First-principles data

* Heusler Rh2MnPb: PBE crystal density 11.86 g/cm^3, E_hull (compound itself excluded from the hull) 91 meV per atom, crystal binding energy relative to isolated atoms 4.64 eV atom⁻¹, DOS at the Fermi level 0.49 per eV per atom
* Ca2PbI6 (P-3m1): r²SCAN+rVV10 crystal density 4.73 g/cm^3, E_hull (compound itself excluded from the hull) 1 meV per atom, crystal binding energy relative to isolated atoms 3.28 eV atom⁻¹
* CoMn2WO6 (R3): r²SCAN+U crystal density 6.61 g/cm^3, E_hull (compound itself excluded from the hull) 26 meV per atom
* LiCoMn2O6 (R3): r²SCAN+U crystal density 5.06 g/cm^3